Calculated properties

## PdPtSn (space group P31m), neutral Sn-site vacancy (next to 3 Pd and 6 Pt), vs. pure elements, 27 atoms/cell
HSE06 hybrid DFT results
remark: doubtful: it includes the strain energy of another functional's geometry
formation energy E<sub>f</sub>: 3.24 eV

## Zr5Sn3C (space group P63/mcm), neutral Zr vacancy (8-fold site), 36-atom cell
r2SCAN meta-GGA results
remark: doubtful: the average over energy may be far from the value at the Fermi level itself, and can even change the other way
electronic density of states near the Fermi level (within about 0.4 eV): 0.521 states/eV per atom

## RbNbAsO<sub>5</sub>Cl (space group P4/nmm), (100) surface plane, 13.4 Å thin film
MS0 results
remark: doubtful: it includes the strain energy of another functional's geometry
surface energy per unit area: 0.42 J m⁻²

## NiAg4Al5 (space group Pm), Si substituting for Al (site 1 of 5), 1 in 20
BEEF-vdW results
substitution energy E<sub>sub</sub>: 0.91 eV

## hcp metallic silver (space group P6<sub>3</sub>/mmc), Cu on a lattice site, 1 of 36 replaced
HSE06 hybrid DFT results
electronic density of states near the Fermi level (within about 0.4 eV): 0.239 states/eV per atom

## Zn<sub>6</sub>Sb<sub>3</sub>AsO<sub>12</sub> (space group Pc)
SevenNet-0+D3(BJ) (machine-learned potential) results
mean atomic volume: 15.6 Å3/atom

## Ta<sub>2</sub>WGe<sub>3</sub>Si<sub>3</sub> (space group C2), (001) surface plane, 6.6 Å thin film
r2SCAN+D3(BJ) results
electronic density of states near the Fermi level (within about 0.2 eV): 0.654 states/eV per atom

## Ni8PtSi3 (space group P-1), middle pair
PET-OMAD-S (machine-learned potential) results
remark: doubtful: the cells may differ in a second way, such as a distortion that only some of them made, so their differences needn't come from the stated change
binding energy E<sub>b</sub> of the defect pair (negative for attraction): -0.158 eV

## BaRh<sub>3</sub>Zn<sub>2</sub> (space group P6/mmm)
HSE06 hybrid DFT results
computed band gap: 0.00 eV

## zircon-type lutetium vanadate, W substituting for Lu, x_W = 16.7%
AK13 results
net μ<sub>spin</sub> per cell: 3 Bohr magnetons
maximum local spin moment: 1.021 Bohr magnetons

## BaZn<sub>2</sub>Sb<sub>2</sub> (space group P4/nmm), (100) surface plane, 10.1 Å thin film
DFT (PBEsol) results
electronic density of states near the Fermi level (within about 0.2 eV): 0.444 states/eV per atom

## PbFe<sub>2</sub>P<sub>4</sub>O<sub>14</sub> (space group P-1), neutral Pb on the Fe site (site 2 of 2), 42-site supercell
HSE06 hybrid DFT results
remark: not the ground state
computed width of the largest electronic gap close to E<sub>F</sub>: 1.798 eV
computed energy gap between occupied and unoccupied states: 1.185 eV
net μ<sub>spin</sub> per cell: 16 Bohr magnetons
maximum local spin moment: 4.224 Bohr magnetons

## BaHfF6 (space group Cmme)
HSE06 hybrid DFT results
remark: doubtful: two programs disagree under PBEsol
ΔH<sub>f</sub>: -4.08 eV per atom

## ordered Cs<sub>0.5</sub>K<sub>0.5</sub>PtO<sub>2</sub> (space group Amm2)
MACE-MPA-0 (machine-learned potential) results
remark: doubtful: it relaxed to a cell whose proportions differ from the given one's by over 8%
bulk modulus B: 35 GPa

## EuCa<sub>2</sub>Sn<sub>4</sub> (space group Immm)
r2SCAN meta-GGA results
electronic density of states near the Fermi level (within about 0.4 eV): 0.708 states/eV per atom
spin polarization around the Fermi energy: 42.66 %
maximum local spin moment: 6.989 Bohr magnetons

## eitelite Na<sub>2</sub>MgC<sub>2</sub>O<sub>6</sub>, Ga substituting for C, 1 of 8 replaced
r2SCAN meta-GGA results
net μ<sub>spin</sub> per cell: 1 Bohr magnetons
maximum local spin moment: 0.152 Bohr magnetons